Computed values

[r2SCAN+D4+SOC] GaMg₂PN₄ (space group Pmn2₁): volume per atom = 10.9 Å3/atom
[PET-MAD-S 1.6+D3(BJ) (machine-learned potential)] Hg₂AsI₂ (space group P-1), under an applied pressure of 2 GPa: volume per atom = 30.5 Å3/atom
[DFT-PBEsol] NaLiZnSiSe4 (space group Pc): volume per atom = 24.5 Å3/atom
[DFT-r2SCAN] SnIn₂S (space group I-42d): volume per atom = 31.1 Å3/atom